silicon tetrafluoride (I4̄3m, cubic); r2SCAN+D3(BJ) (remark: doubtful); lattice constant a 5.293 Å; vs observed: a = 5.41 Å (body-centred cubic, X-ray powder diffraction)
Cd₂Ge₂BiAs₃ (C2, monoclinic); PET-MAD-S 1.6 (machine-learned potential) (remark: without LO-TO splitting); highest zone-center phonon 250 cm⁻¹
K₃RbBeP₂ (R3m, rhombohedral); PBEsol (remark: doubtful); static dielectric constant 8.6
GeZr₃O₈ (I4̄2m, tetragonal); LDA (remark: doubtful: it includes the strain energy of another functional's geometry); formation energy -3.44 eV per atom
LiAgTa2O6 (R3); r2SCAN+D3(BJ)-ATM; electron effective mass 1.04 electron masses
Rb₄SSe (P4/mmm, tetragonal); PET-MAD-S 1.6 (machine-learned potential); shear modulus (Hill average) 7.21 GPa; Young's modulus (Hill average) 18.83 GPa; elastic constant C11 25.64 GPa; elastic constant C12 12.70 GPa; elastic constant C13 9.89 GPa; elastic constant C33 28.71 GPa
ScZn₂In (P4/mmm, tetragonal); PBEsol; lowest optical phonon at the zone centre (negative if imaginary) 90.45 cm⁻¹
LiAg₃ZrSe₄ (P4̄3m, cubic); r2SCAN+SOC; electron effective mass 0.30 electron masses
KHBr2 (R-3m), -3.6% uniaxial strain along [1-100], other dimensions held; HSE06 (remark: without LO-TO splitting); highest zone-center phonon 747 cm⁻¹
KAgTe (P6̄m2, hexagonal); r2SCAN; density 4.683 g/cm³; mean distance to the nearest neighbour 3.068 Å; lattice constant a 4.767 Å; lattice constant c 4.947 Å; mean distance from the K site to its 12 nearest neighbours 3.701 Å
Cs₃PS₃ (R3m, rhombohedral), -1.5% uniaxial strain along [1-100]; HSE06; theoretical smallest direct gap 3.471 eV; energy relative to the unstrained cell 0.355 meV/atom; uniaxial stress, positive in tension -0.170 GPa
Y₆Ge₃Se₂S (C2/m, monoclinic); PET-OMAD-S (machine-learned potential); volume 23.6 Å³ per atom